Relaxed structures from a DFT study of these cases:
- an O vacancy with added 2 H near the interface of SiO2 on relaxed Si0.5Ge0.5(001)
- an O vacancy near the interface of SiO2 on relaxed Si0.5Ge0.5(001)

They can include metastable forms and reference structures, such as a clean host or a free molecule. Learned potentials proposed many of the starting structures, and made any amorphous part.

A periodic cell (Ge47H6O71Si89), relaxed in r2SCAN:
213
Lattice="11.1006 0 0 0 11.1006 0 0.0499 0.6202 30.3851" pbc="T T T"
O 10.503 5.439 0.108
O 10.992 0.411 0.3
O 5.349 9.19 0.412
O 3.516 10.98 0.433
Ge 6.639 1.166 0.53
Ge 1.704 7.312 0.499
Si 4.701 4.771 0.731
Si 6.613 6.304 0.743
Si 9.951 10.32 0.76
Si 0.966 1.52 0.874
Si 9.524 4.423 0.917
Si 5.842 8.303 1.712
Si 2.716 0.33 1.835
Ge 5.637 2.927 1.939
Si 2.856 5.727 1.896
Ge 0.104 8.585 1.896
Si 8.245 0.16 2.031
Ge 10.937 3.03 2.183
Si 8.204 5.656 2.314
Ge 4.238 7.174 3.237
Ge 4.136 1.583 3.302
Si 1.454 4.38 3.327
Ge 9.743 7.184 3.337
Si 6.988 9.737 3.287
Si 1.532 9.894 3.292
Ge 9.576 1.543 3.497
Si 6.954 4.167 3.552
Ge 5.545 11.172 4.644
Ge 0.041 0.106 4.707
Si 2.789 2.983 4.714
Ge 0.038 5.726 4.723
Ge 5.52 5.668 4.739
Si 2.856 8.525 4.694
Si 8.375 8.519 4.757
Si 8.317 2.91 4.945
Ge 1.436 1.553 6.095
Si 4.119 4.324 6.142
Ge 1.466 7.124 6.101
Ge 7.002 7.07 6.099
Si 4.167 9.869 6.107
Si 9.73 9.868 6.136
Ge 6.926 1.449 6.17
Si 9.741 4.343 6.154
Ge 5.54 2.939 7.516
Ge 0.044 2.961 7.513
Si 2.772 5.684 7.512
Si 8.351 5.679 7.514
Ge 0.04 8.51 7.52
Ge 5.587 8.507 7.479
Si 2.797 11.227 7.484
Si 8.349 11.192 7.528
Ge 4.135 1.523 8.909
Ge 9.714 1.532 8.882
Si 1.436 4.317 8.907
Si 6.988 4.307 8.884
Ge 4.162 7.092 8.871
Ge 9.706 7.084 8.905
Si 6.987 9.841 8.899
Si 1.454 9.874 8.901
Si 8.358 2.946 10.253
Si 2.795 2.956 10.281
Ge 11.108 5.647 10.29
Ge 5.569 5.677 10.266
Si 2.807 8.488 10.275
Si 8.326 8.487 10.281
Ge 0.039 11.232 10.29
Ge 5.582 11.213 10.283
Si 4.155 4.316 11.65
Si 9.694 9.854 11.625
Ge 1.449 1.569 11.696
Ge 7.008 1.558 11.655
Si 9.697 4.277 11.672
Ge 1.443 7.054 11.663
Ge 6.97 7.083 11.692
Si 4.174 9.839 11.663
Ge 5.609 3.015 13.026
Si 8.325 5.624 13.034
Ge 11.062 8.452 12.99
Si 2.836 11.224 13.022
Si 8.379 11.234 13.015
Ge 11.121 2.973 13.108
Si 2.789 5.623 13.067
Ge 5.543 8.487 13.108
Si 1.388 9.844 14.278
Ge 4.241 1.563 14.385
Ge 9.687 6.99 14.423
Si 7.066 9.855 14.388
Ge 9.715 1.523 14.472
Si 1.439 4.305 14.538
Si 6.962 4.36 14.496
Ge 4.132 6.994 14.487
Si 2.665 8.469 15.693
Si 2.778 2.803 15.836
Si 8.357 2.985 15.79
Si 8.287 8.389 15.781
Ge 0.075 11.163 15.805
Ge 5.72 11.252 15.778
Ge 0.053 5.723 15.939
Ge 5.67 5.798 15.998
Ge 3.823 10.166 16.84
Si 10.134 9.324 16.922
Si 2.032 0.773 16.969
Si 0.859 7.74 17.047
Si 6.213 8.044 16.955
Si 4.212 4.216 17.081
Si 7.138 1.549 17.163
Ge 9.783 4.191 17.324
H 10.762 3.114 17.853
O 8.311 0.792 18.086
O 3.228 5.06 18.18
H 3.988 9.832 18.324
Si 5.442 2.646 18.354
O 9.718 9.665 18.537
O 6.509 8.325 18.607
O 1.852 0.713 18.651
O 1.141 7.667 18.731
Si 8.374 5.611 18.785
O 4.364 1.514 18.872
Si 8.917 10.915 19.204
H 9.598 7.703 19.356
Si 2.384 4.577 19.456
O 0.876 5.17 19.485
Si 2.901 1.539 19.555
O 2.261 3.01 19.599
O 9.87 6.785 19.557
O 5.901 3.349 19.786
Si 0.442 6.685 19.786
Si 6.561 9.139 19.957
O 7.663 10.303 20.049
O 9.901 0.613 20.24
O 8.104 4.781 20.294
O 5.144 9.749 20.496
Si 6.683 4.263 20.802
O 3.132 5.063 20.819
H 6.256 6.554 20.848
O 5.693 5.708 20.923
O 3.11 1.075 21.084
O 6.96 7.986 21.107
O 3.9 7.567 21.172
O 0.775 6.993 21.333
Si 4.121 6.038 21.554
Si 4.294 9.058 21.69
Si 10.371 11.358 21.748
O 9.982 9.794 21.935
O 2.941 9.802 22.096
O 0.841 11.496 22.106
O 6.628 3.633 22.262
Si 2.438 11.343 22.276
Si 6.782 8.152 22.737
O 9.538 1.143 22.808
Si 0.484 6.737 22.904
O 5.343 8.882 22.947
O 4.085 5.783 23.132
O 6.79 6.628 23.235
O 11.04 5.267 23.292
O 10.345 7.654 23.332
Si 9.595 9.056 23.309
O 7.983 8.956 23.412
O 2.975 0.703 23.724
O 1.851 7.027 23.732
Si 6.359 3.142 23.786
O 4.959 2.377 23.947
Si 9.066 1.872 24.165
O 7.47 2.05 24.161
O 9.739 3.314 24.227
Si 3.151 6.302 24.379
Si 10.081 4.838 24.534
O 10.111 9.842 24.577
O 6.427 4.476 24.708
O 8.732 5.725 24.696
Si 7.139 5.931 24.664
Si 3.935 1.447 24.792
O 2.739 5.02 25.243
O 3.992 7.344 25.271
O 9.438 1.055 25.501
O 3.009 2.447 25.649
O 6.569 6.966 25.778
O 4.684 11.539 25.83
O 10.877 4.982 25.919
Si 10.184 10.779 25.858
O 0.655 11.021 26.11
Si 3.128 3.896 26.334
Si 5.162 7.558 26.386
O 5.207 9.129 26.77
O 4.594 4.161 26.947
O 9.512 10.055 27.138
Si 4.479 10.547 27.123
O 2.886 10.326 27.294
Si 10.609 5.018 27.511
Si 1.456 11.019 27.515
O 2.149 3.943 27.588
O 4.865 6.673 27.702
O 9.099 5.527 27.815
O 1.525 1.438 28
O 10.826 3.52 28.134
Si 5.131 5.122 28.133
O 0.557 6.087 28.139
O 6.692 4.726 28.237
Si 1.222 2.948 28.442
O 5.01 11.152 28.54
Si 10.157 9.657 28.572
O 0.615 10.136 28.571
O 10.181 8.081 28.853
Si 7.966 5.392 28.966
Si 0.185 7.018 29.423
O 4.404 4.917 29.556
O 7.438 6.793 29.63
H 7.39 2.294 29.662
O 9.335 10.403 29.738
O 1.584 3.034 30.001
O 8.563 4.429 30.14
Si 5.04 11.272 30.19
H 2.781 8.919 30.332

A periodic cell (Ge47H6O71Si89), relaxed in r2SCAN:
213
Lattice="11.1006 0 0 0 11.1006 0 0.0499 0.6202 30.3851" pbc="T T T"
O 10.528 5.439 0.144
O 10.984 0.429 0.309
O 5.34 9.204 0.429
O 3.511 10.999 0.441
Ge 6.635 1.179 0.539
Ge 1.713 7.335 0.522
Si 4.703 4.78 0.739
Si 6.608 6.318 0.75
Si 9.946 10.337 0.771
Si 0.959 1.539 0.878
Si 9.523 4.433 0.932
Si 5.84 8.316 1.723
Si 2.711 0.35 1.841
Si 2.858 5.739 1.906
Ge 0.102 8.604 1.909
Si 8.241 0.175 2.042
Ge 5.637 2.942 1.951
Ge 10.932 3.04 2.199
Si 8.201 5.673 2.321
Ge 4.239 7.186 3.248
Ge 4.133 1.599 3.31
Si 1.452 4.394 3.334
Ge 9.74 7.2 3.344
Si 6.986 9.752 3.296
Si 1.531 9.913 3.301
Ge 9.572 1.554 3.51
Si 6.954 4.183 3.561
Ge 5.542 11.188 4.65
Ge 0.04 0.122 4.716
Si 2.787 3 4.721
Ge 0.036 5.742 4.728
Ge 5.521 5.683 4.749
Si 2.855 8.541 4.7
Si 8.374 8.535 4.764
Si 8.316 2.927 4.954
Ge 1.435 1.57 6.102
Si 4.118 4.34 6.147
Ge 1.464 7.141 6.106
Ge 7.001 7.087 6.106
Si 4.166 9.886 6.113
Si 9.729 9.884 6.143
Ge 6.923 1.466 6.176
Si 9.74 4.36 6.16
Ge 0.043 2.979 7.518
Ge 5.538 2.957 7.521
Si 2.771 5.701 7.516
Si 8.351 5.697 7.52
Ge 0.039 8.527 7.525
Ge 5.586 8.525 7.485
Si 2.796 11.244 7.489
Si 8.349 11.211 7.532
Ge 4.134 1.541 8.912
Ge 9.713 1.55 8.886
Si 1.436 4.334 8.91
Si 6.985 4.325 8.886
Ge 4.159 7.111 8.874
Ge 9.705 7.102 8.909
Si 1.453 9.891 8.905
Si 6.988 9.859 8.901
Si 2.794 2.972 10.284
Si 8.357 2.967 10.254
Ge 5.565 5.695 10.267
Ge 11.11 5.667 10.29
Si 2.806 8.508 10.279
Si 8.325 8.507 10.284
Ge 0.039 11.249 10.292
Ge 5.584 11.231 10.282
Si 9.696 9.873 11.627
Ge 1.451 1.584 11.7
Ge 7.007 1.578 11.654
Si 4.151 4.335 11.651
Si 9.697 4.301 11.668
Ge 1.441 7.073 11.665
Ge 6.965 7.103 11.691
Si 4.178 9.859 11.661
Ge 5.605 3.033 13.023
Si 8.329 5.651 13.027
Ge 11.063 8.473 12.993
Si 2.843 11.239 13.023
Si 8.378 11.256 13.012
Ge 11.12 2.995 13.1
Si 2.787 5.643 13.07
Ge 5.54 8.506 13.109
Si 1.402 9.855 14.277
Ge 4.24 1.584 14.389
Ge 9.676 7.02 14.425
Si 7.067 9.875 14.383
Ge 9.725 1.541 14.463
Si 1.434 4.321 14.536
Si 6.958 4.39 14.479
Ge 4.126 7.018 14.491
Si 2.649 8.473 15.718
Si 2.772 2.824 15.839
Si 8.328 2.987 15.768
Si 8.291 8.43 15.791
Ge 0.09 11.18 15.784
Ge 5.721 11.266 15.775
Ge 0.054 5.757 15.932
Ge 5.669 5.817 15.983
Ge 3.827 10.176 16.839
Si 6.203 8.072 16.941
Si 10.142 9.37 16.929
Si 2.038 0.786 16.97
Si 4.219 4.234 17.067
Si 0.827 7.758 17.085
Si 7.132 1.568 17.164
Ge 9.789 4.176 17.263
H 10.755 3.127 17.84
O 8.294 0.882 18.138
O 3.291 5.103 18.184
Si 5.438 2.657 18.328
H 4.001 9.851 18.323
H 7.655 6.21 18.459
O 9.796 9.823 18.497
O 6.51 8.267 18.605
O 1.873 0.721 18.653
O 1.049 7.639 18.752
O 4.405 1.493 18.865
Si 8.783 5.458 19.031
Si 8.933 10.973 19.213
Si 2.941 1.536 19.548
Si 2.448 4.591 19.452
O 0.944 5.144 19.471
O 2.343 3.019 19.554
O 9.857 6.533 19.645
O 5.898 3.398 19.738
Si 0.365 6.619 19.796
Si 6.596 9.113 19.94
O 7.689 10.279 20.012
O 9.872 0.673 20.287
O 8.122 4.708 20.378
O 5.179 9.738 20.474
Si 6.654 4.257 20.814
O 3.192 5.042 20.828
O 5.727 5.728 20.932
H 6.3 6.582 20.883
O 3.141 1.091 21.084
O 6.979 7.967 21.104
O 3.913 7.574 21.153
O 0.775 6.946 21.332
Si 4.145 6.053 21.557
Si 4.315 9.064 21.667
Si 10.384 11.389 21.773
O 10.006 9.827 21.96
O 2.964 9.814 22.07
O 0.864 11.522 22.088
O 6.552 3.605 22.255
Si 2.457 11.351 22.266
Si 6.799 8.161 22.734
O 9.582 1.173 22.858
Si 0.464 6.71 22.893
O 5.356 8.886 22.931
O 4.098 5.817 23.137
O 6.812 6.64 23.242
O 11.006 5.245 23.299
O 10.324 7.637 23.309
Si 9.608 9.056 23.308
O 7.991 8.981 23.401
O 2.976 0.692 23.727
O 1.824 6.997 23.739
Si 6.339 3.142 23.795
O 4.956 2.36 23.977
Si 9.072 1.874 24.214
O 7.481 2.083 24.157
O 9.776 3.294 24.361
Si 3.141 6.302 24.38
Si 10.081 4.843 24.572
O 10.125 9.799 24.604
O 6.396 4.488 24.699
O 8.714 5.702 24.727
Si 7.126 5.934 24.673
Si 3.925 1.43 24.808
O 2.767 5.002 25.236
O 3.962 7.354 25.282
O 9.373 0.999 25.53
O 3 2.429 25.667
O 6.545 6.969 25.78
O 4.674 11.521 25.843
O 10.899 5.065 25.936
Si 10.162 10.746 25.879
O 0.626 11.033 26.136
Si 3.136 3.884 26.34
Si 5.137 7.554 26.393
O 5.182 9.119 26.797
O 4.601 4.133 26.964
Si 4.462 10.542 27.142
O 9.5 10.013 27.158
O 2.866 10.338 27.314
Si 10.62 5.059 27.524
Si 1.436 11.031 27.534
O 2.15 3.952 27.589
O 4.843 6.656 27.701
O 9.109 5.564 27.831
O 1.506 1.451 28.017
O 10.824 3.55 28.126
Si 5.134 5.112 28.139
O 6.702 4.741 28.237
O 0.573 6.109 28.173
Si 1.214 2.968 28.445
Si 10.147 9.654 28.6
O 0.601 10.144 28.594
O 4.999 11.155 28.552
O 10.176 8.084 28.91
Si 7.969 5.413 28.972
Si 0.196 7.03 29.461
O 4.416 4.908 29.567
O 7.431 6.81 29.638
H 7.387 2.312 29.673
O 9.322 10.418 29.753
O 1.568 3.058 30.005
O 8.567 4.45 30.145
Si 5.034 11.284 30.2
H 2.787 8.942 30.352

A periodic cell (Ge47H6O71Si89, charge +2), relaxed in HSE06:
213
Lattice="11.1006 0 0 0 11.1006 0 0.0499 0.6202 30.3851" pbc="T T T"
O 10.44 5.531 0.125
O 10.97 0.344 0.359
O 5.382 9.173 0.426
Ge 6.663 1.14 0.528
Ge 1.699 7.308 0.507
O 3.552 10.95 0.463
Si 4.714 4.786 0.729
Si 0.975 1.46 0.806
Si 6.629 6.298 0.773
Si 9.948 10.26 0.842
Si 9.524 4.444 0.908
Si 5.864 8.298 1.727
Si 2.727 0.317 1.831
Ge 5.649 2.915 1.916
Si 2.867 5.729 1.903
Ge 0.128 8.552 1.953
Si 8.246 0.148 2.065
Ge 10.988 3.031 2.109
Si 8.214 5.638 2.341
Ge 4.251 7.174 3.244
Ge 4.148 1.58 3.297
Si 1.475 4.364 3.319
Si 6.999 9.724 3.316
Si 1.558 9.888 3.312
Ge 9.752 7.162 3.367
Ge 9.616 1.561 3.465
Si 6.955 4.146 3.553
Ge 5.551 11.163 4.646
Ge 0.059 0.111 4.699
Si 2.809 2.976 4.716
Ge 0.054 5.698 4.727
Ge 5.533 5.66 4.738
Si 2.882 8.523 4.708
Si 8.392 8.507 4.779
Si 8.346 2.905 4.932
Ge 1.46 1.541 6.101
Si 4.138 4.316 6.145
Ge 7.021 7.05 6.113
Ge 1.49 7.106 6.095
Si 4.187 9.864 6.125
Si 9.755 9.868 6.135
Ge 6.957 1.433 6.154
Si 9.757 4.328 6.162
Ge 0.066 2.95 7.515
Ge 5.574 2.927 7.501
Si 2.792 5.673 7.515
Si 8.375 5.66 7.53
Ge 0.07 8.503 7.51
Ge 5.612 8.499 7.489
Si 2.818 11.216 7.499
Si 8.375 11.185 7.526
Ge 4.168 1.523 8.907
Ge 9.74 1.52 8.886
Si 1.458 4.307 8.909
Si 7.014 4.276 8.894
Ge 4.181 7.082 8.873
Ge 9.741 7.079 8.902
Si 7.02 9.836 8.9
Si 1.479 9.855 8.91
Si 8.391 2.925 10.274
Si 2.819 2.951 10.278
Ge 0.041 5.643 10.297
Ge 5.584 5.651 10.256
Si 2.838 8.479 10.288
Si 8.36 8.484 10.273
Ge 0.062 11.216 10.291
Ge 5.617 11.21 10.283
Si 9.723 9.838 11.631
Ge 7.051 1.526 11.688
Ge 1.483 1.554 11.688
Si 4.17 4.306 11.657
Si 9.73 4.272 11.679
Ge 1.488 7.033 11.687
Ge 6.998 7.062 11.653
Si 4.21 9.84 11.657
Ge 5.616 2.995 13.022
Si 8.346 5.634 13.02
Ge 11.111 8.457 12.986
Si 2.881 11.222 13.017
Ge 0.066 2.967 13.101
Si 2.827 5.597 13.116
Ge 5.584 8.461 13.068
Si 8.419 11.186 13.06
Si 1.443 9.846 14.265
Ge 4.284 1.543 14.408
Ge 9.75 6.963 14.396
Si 7.065 9.785 14.405
Ge 9.766 1.523 14.464
Si 6.972 4.37 14.463
Ge 4.155 7.053 14.495
Si 1.48 4.26 14.574
Si 8.307 2.942 15.749
Si 2.659 8.466 15.719
Si 8.44 8.428 15.777
Ge 0.158 11.187 15.777
Ge 5.753 11.198 15.77
Si 2.859 2.814 15.9
Ge 0.088 5.718 15.953
Ge 5.586 5.722 15.988
Ge 3.792 10.212 16.823
Si 10.247 9.391 16.945
Si 2.073 0.816 17.024
Si 7.121 1.51 17.14
Si 0.866 7.731 17.09
Ge 9.703 4.184 17.24
Si 4.188 4.229 17.274
Si 7.181 7.081 17.27
O 8.327 0.898 18.107
H 10.523 3.216 18.101
H 5.464 8.662 18.062
H 4.087 9.744 18.273
Si 5.524 2.651 18.391
O 3.211 5.045 18.367
O 6.305 8.303 18.435
O 9.851 9.854 18.485
O 1.941 0.728 18.682
Si 8.637 5.783 18.694
O 1.067 7.645 18.746
O 4.406 1.654 19.046
Si 8.96 10.992 19.189
O 0.731 5.185 19.44
O 9.742 6.734 19.423
Si 2.903 1.599 19.648
O 6.45 3.265 19.611
Si 2.228 4.6 19.584
O 2.161 3.018 19.654
Si 0.244 6.698 19.764
O 7.659 10.233 19.836
Si 6.593 9.081 19.945
O 9.846 0.66 20.31
O 7.805 5.319 20.281
O 5.149 9.613 20.399
Si 6.52 4.272 20.828
H 7.741 6.181 20.752
O 5.298 5.288 20.878
O 7.079 7.901 20.947
O 2.733 5.117 21.024
O 3.102 1.093 21.148
O 3.849 7.454 21.073
O 0.483 7.097 21.297
Si 3.987 5.927 21.58
Si 4.276 8.911 21.606
Si 10.376 11.39 21.81
O 3.007 9.76 22.036
O 9.795 9.904 22.034
O 0.87 11.336 22.062
O 6.802 3.511 22.19
Si 2.462 11.272 22.296
Si 6.779 7.931 22.584
O 5.367 8.686 22.798
O 9.763 1.31 22.876
Si 0.419 6.875 22.901
O 6.807 6.385 23
O 4.079 5.819 23.175
O 10.882 5.447 23.271
O 7.935 8.681 23.34
Si 9.473 9.121 23.4
O 1.86 7.041 23.591
O 10.527 7.944 23.553
O 2.994 0.626 23.741
Si 6.462 3.017 23.724
O 5.068 2.229 23.809
O 7.573 1.949 24.16
Si 9.185 1.964 24.231
O 9.641 3.482 24.232
Si 3.09 6.343 24.369
Si 7.068 5.869 24.546
O 6.475 4.367 24.624
Si 10.009 4.989 24.558
Si 3.994 1.432 24.738
O 8.658 5.861 24.729
O 9.534 10.04 24.672
O 2.663 5.079 25.242
O 3.834 7.427 25.291
O 3.116 2.536 25.493
O 6.387 6.954 25.523
O 9.679 1.272 25.598
O 4.7 11.578 25.844
O 10.843 5.113 25.913
Si 10.088 10.844 25.92
O 0.593 10.683 26.011
Si 3.131 3.934 26.279
Si 5.094 7.594 26.305
O 5.21 9.155 26.698
O 4.573 4.25 26.92
Si 4.477 10.553 27.104
O 2.881 10.328 27.247
O 9.432 10.238 27.26
Si 1.407 10.929 27.396
O 2.135 3.867 27.512
Si 10.596 5.048 27.508
O 1.345 1.403 27.67
O 4.919 6.732 27.652
O 9.096 5.56 27.838
O 10.792 3.526 28.058
Si 5.136 5.186 28.111
O 6.685 4.754 28.236
O 0.572 6.05 28.189
Si 1.16 2.866 28.293
O 4.994 11.114 28.543
Si 10.152 9.69 28.605
O 0.61 10.169 28.576
O 10.217 8.097 28.755
Si 7.96 5.406 28.975
Si 0.171 7.039 29.412
O 4.41 5.008 29.54
H 7.443 2.276 29.678
O 7.436 6.796 29.662
O 1.568 2.821 29.842
O 9.338 10.304 29.846
O 8.563 4.439 30.144
Si 5.058 11.242 30.187
H 2.779 8.925 30.366

A periodic cell (Ge47H6O71Si89, charge +1, net moment 1 μB), relaxed in HSE06:
213
Lattice="11.1006 0 0 0 11.1006 0 0.0499 0.6202 30.3851" pbc="T T T"
O 10.548 5.43 0.161
O 11.005 0.395 0.321
O 5.359 9.176 0.441
O 3.541 10.968 0.437
Ge 6.662 1.135 0.517
Ge 1.745 7.309 0.544
Si 4.728 4.786 0.725
Si 0.979 1.521 0.835
Si 6.633 6.306 0.782
Si 9.97 10.305 0.771
Si 9.534 4.419 0.923
Si 5.856 8.296 1.735
Si 2.729 0.333 1.815
Ge 5.657 2.911 1.907
Si 2.885 5.709 1.92
Ge 0.125 8.574 1.914
Si 8.258 0.136 2.037
Ge 10.955 3.012 2.178
Si 8.224 5.641 2.336
Ge 4.157 1.573 3.289
Si 1.474 4.353 3.33
Ge 4.26 7.157 3.257
Ge 9.767 7.168 3.348
Si 7.011 9.715 3.302
Si 1.555 9.892 3.292
Ge 9.596 1.52 3.493
Si 6.967 4.136 3.542
Ge 5.557 11.15 4.635
Si 2.808 2.955 4.713
Ge 5.541 5.635 4.737
Ge 0.055 5.697 4.723
Si 2.871 8.512 4.693
Ge 0.057 11.184 4.707
Si 8.394 8.49 4.768
Si 8.331 2.884 4.937
Ge 1.461 1.518 6.095
Si 4.139 4.291 6.139
Si 9.756 4.309 6.148
Ge 7.029 7.023 6.102
Ge 1.488 7.095 6.095
Si 4.186 9.842 6.109
Si 9.752 9.839 6.137
Ge 6.946 1.413 6.161
Ge 0.061 2.924 7.501
Ge 5.559 2.898 7.506
Si 2.789 5.646 7.503
Si 8.373 5.629 7.523
Ge 0.06 8.473 7.516
Ge 5.607 8.464 7.467
Si 2.814 11.187 7.49
Si 8.367 11.156 7.521
Ge 4.159 1.484 8.907
Ge 9.739 1.489 8.873
Si 7.009 4.244 8.886
Si 1.455 4.275 8.893
Ge 4.182 7.047 8.86
Ge 9.734 7.04 8.902
Si 1.473 9.827 8.905
Si 7.011 9.793 8.883
Ge 5.579 5.616 10.25
Si 2.804 2.913 10.269
Si 8.38 2.879 10.259
Ge 0.039 5.601 10.287
Si 2.833 8.439 10.269
Si 8.347 8.443 10.265
Ge 5.601 11.149 10.266
Ge 0.05 11.182 10.288
Si 4.162 4.26 11.641
Si 9.712 9.792 11.624
Ge 7.048 1.448 11.653
Ge 1.474 1.513 11.687
Si 9.722 4.226 11.656
Ge 1.488 6.997 11.665
Ge 6.985 7.027 11.654
Si 4.193 9.787 11.655
Ge 5.606 2.902 12.962
Si 8.349 5.591 12.994
Ge 11.11 8.411 12.97
Si 2.857 11.162 13.018
Ge 0.038 2.915 13.088
Si 2.821 5.566 13.094
Ge 5.564 8.417 13.081
Si 8.393 11.117 13.061
Si 1.417 9.796 14.287
Ge 4.285 1.468 14.384
Si 6.968 4.268 14.366
Ge 9.735 6.941 14.376
Si 7.044 9.726 14.44
Ge 9.751 1.448 14.451
Si 1.452 4.236 14.53
Ge 4.144 6.995 14.506
Si 8.304 2.89 15.699
Si 2.641 8.423 15.742
Si 2.816 2.751 15.806
Si 8.398 8.325 15.796
Ge 0.102 11.114 15.817
Ge 5.726 11.145 15.814
Ge 5.614 5.579 15.871
Ge 0.063 5.682 15.926
Ge 3.723 10.202 16.859
Si 2.022 0.824 17.014
Si 10.149 9.336 17.015
Si 7.142 1.486 17.135
Si 4.182 4.127 17.128
Si 0.826 7.699 17.095
Ge 9.741 4.074 17.195
Si 7.178 6.86 17.173
H 10.629 3.053 17.923
O 8.382 0.936 18.095
O 3.221 5.007 18.179
Si 5.505 2.614 18.337
H 5.497 9.057 18.295
H 3.923 9.794 18.34
O 9.7 9.816 18.541
Si 8.649 5.685 18.585
O 6.41 9.011 18.608
O 1.92 0.857 18.677
O 1.076 7.558 18.742
O 4.465 1.565 19.046
O 0.765 5.052 19.302
O 9.76 6.622 19.34
Si 8.982 11.083 19.251
O 6.326 3.412 19.518
Si 2.318 4.63 19.468
Si 2.969 1.591 19.667
Si 0.252 6.544 19.693
O 2.416 3.084 19.789
Si 6.599 9.51 20.136
O 7.718 10.65 20.173
O 10.032 0.708 20.266
O 7.881 5.247 20.266
O 5.172 10.014 20.726
Si 6.481 4.373 20.758
O 2.804 5.397 20.789
H 8.065 6.011 20.84
O 5.371 5.497 20.884
O 3.978 7.697 21.035
O 7.094 8.277 21.087
O 3.098 1.019 21.15
O 0.501 6.818 21.25
Si 4.02 6.153 21.475
Si 4.314 9.098 21.761
Si 10.385 11.435 21.809
O 9.895 9.913 22.03
O 6.69 3.551 22.101
O 2.936 9.771 22.209
O 0.847 11.477 22.191
Si 2.432 11.308 22.363
Si 6.821 8.18 22.693
O 9.598 1.321 22.807
Si 0.274 6.643 22.837
O 6.96 6.605 23.023
O 5.342 8.778 22.994
O 3.946 5.987 23.07
O 10.117 7.578 23.167
O 10.828 5.185 23.272
Si 9.531 9.047 23.332
O 7.924 9.008 23.509
Si 6.339 3.139 23.644
O 1.619 6.979 23.679
O 2.963 0.686 23.797
O 5.009 2.261 23.79
Si 9.089 1.879 24.231
O 7.529 2.216 24.153
Si 2.985 6.373 24.327
O 6.201 4.525 24.465
Si 7.031 5.911 24.503
O 9.89 3.21 24.599
Si 10.012 4.801 24.624
O 10.193 9.62 24.648
O 8.573 5.535 24.742
Si 3.989 1.462 24.768
O 2.699 5.051 25.186
O 3.763 7.427 25.273
O 9.264 0.823 25.422
O 6.379 6.989 25.519
O 3.12 2.529 25.585
O 4.738 11.604 25.844
O 10.852 5.223 25.921
Si 10.14 10.655 25.856
O 0.578 11.05 26.099
Si 3.154 3.966 26.287
Si 5.047 7.603 26.262
O 5.16 9.162 26.666
O 4.604 4.267 26.915
Si 4.471 10.573 27.087
O 9.501 9.965 27.166
O 2.87 10.399 27.224
O 2.174 3.955 27.542
Si 10.627 5.113 27.513
Si 1.427 11.05 27.47
O 4.892 6.753 27.626
O 1.488 1.471 27.94
O 9.13 5.615 27.864
O 10.835 3.583 28.049
Si 5.152 5.22 28.096
O 6.709 4.806 28.218
O 0.608 6.11 28.193
Si 1.214 2.983 28.378
O 0.627 10.152 28.548
O 5.002 11.099 28.538
Si 10.182 9.643 28.594
O 10.227 8.085 28.941
Si 7.978 5.441 28.98
O 4.436 5.03 29.53
Si 0.227 7.017 29.482
H 7.434 2.277 29.665
O 7.448 6.822 29.676
O 9.358 10.402 29.75
O 1.545 3.037 29.948
O 8.569 4.456 30.14
Si 5.052 11.24 30.179
H 2.821 8.917 30.38
